Crystal, Space group, Functional, Shear modulus (Hill average) [GPa], Young's modulus (Hill average) [GPa], Elastic constant C11 [GPa], Elastic constant C12 [GPa], Elastic constant C13 [GPa], Elastic constant C33 [GPa]
trigonal SrMgAl2Ge2, "P-3m1, #164", PET-OMAD-S (machine-learned potential), 28.11, 70.59, 96.02, 56.45, 16.10, 77.67